compound  symmetry  theory  result
CuPdTiZn  F-43m  r2SCAN meta-GGA  L* (CIELAB colour) 73; colour parameter a* 1; colour coordinate b* 6; C* 6
AsI3  R-3  r²SCAN+rVV10  mean Bader basin volume V_Bader of As 19.0 Å³; mean Bader basin volume V_Bader of I 43.9 Å³
Mg2Pd2Zn  Immm  r2SCAN meta-GGA  reflectance at a wavelength of 450 nm 55 %; reflectance at a wavelength of 550 nm 59 %; reflectance at a wavelength of 633 nm 59 %; reflectance at a wavelength of 650 nm 62 %
CuGaY  C2/m  r2SCAN meta-GGA  unscreened free-carrier plasma energy ħω_p 4.09 eV; minimum Drude plasma frequency over polarization directions 3.41 eV; lowest plasmon energy 13.70 eV; negative of the ratio of the real to the imaginary part of the permittivity at 633 nm 0.37; solar absorptance αs (opaque) 43 %; luminous transmittance T_lum for a 10 nm thin film 35 %